According to r2SCAN+D3(BJ), C substituting for N in HfNCl (R-3m) (under +1.6% of biaxial strain in the (0001) plane (on the ordered crystal's own axes), 1 in 8) has a net magnetic moment of the simulation cell (spin only) of 1 μB and a largest local spin magnetic moment μ<sub>spin</sub> of 0.418 μB.

According to LDA, magnesium incorporated on the silicon sublattice (Mg<sub>Si</sub>) (site 4 of 4) in GeSi<sub>4</sub> (R-3m) (4.17% Mg) (remark: doubtful) has a net magnetic moment of the simulation cell (spin only) of 0.108 μB and a largest local spin magnetic moment μ<sub>spin</sub> of 0.007 μB.

According to PBE, a neutral missing lanthanum atom (v<sub>La</sub>) in La<sub>2</sub>Si<sub>3</sub>O<sub>9</sub> (P6<sub>3</sub>/m) (28-atom cell) has a net magnetic moment of the simulation cell (spin only) of 3 μB and a largest local spin magnetic moment μ<sub>spin</sub> of 0.438 μB.

According to r2SCAN, Se substituting for Br in RbPb2PBr2 (P-6m2) (12.5% Se) (remark: doubtful: the moment doesn't fit the electron count, so bands are partly filled on this k-mesh) has a net magnetic moment of the simulation cell (spin only) of 0.744 μB and a largest local spin magnetic moment μ<sub>spin</sub> of 0.093 μB.

According to r2SCAN, germanium incorporated on the phosphorus sublattice (Ge<sub>P</sub>) (site 1 of 3) in Al<sub>4</sub>P<sub>3</sub>Sb (R3m) (1 in 12) (remark: doubtful: the moment doesn't fit the electron count, so bands are partly filled on this k-mesh) has a net magnetic moment of the simulation cell (spin only) of 0.541 μB and a largest local spin magnetic moment μ<sub>spin</sub> of 0.058 μB.

At the r2SCAN+rVV10 level, a neutral Pt vacancy in Mn2PtNi5 (P4/mmm) (32-atom cell) shows a net magnetic moment of the simulation cell (spin only) of 42.99 μB and a largest local spin magnetic moment μ<sub>spin</sub> of 3.619 μB.

At the PBE level, nitrogen incorporated on the oxygen sublattice (N<sub>O</sub>) (site 1 of 4) in TaLaO<sub>4</sub> (Cmc2<sub>1</sub>) (6.25% N) shows a net magnetic moment of the simulation cell (spin only) of 1 μB.

At the PBE+D3(BJ) level, sulfur incorporated on the nitrogen sublattice (S<sub>N</sub>) (site 4 of 4) in alpha-Si<sub>3</sub>N<sub>4</sub> (1 in 16) (remark: doubtful: the moment doesn't fit the electron count, so bands are partly filled on this k-mesh) shows a net magnetic moment of the simulation cell (spin only) of 0.889 μB and a largest local spin magnetic moment μ<sub>spin</sub> of 0.195 μB.